Computed values

Hg₂S₅Zn₃, (112̄0)-cut slab, approximately 8 Å thick, indexed in the unit cell of the ordered structure by PBE0@PBE → theoretical smallest direct gap 3.145 eV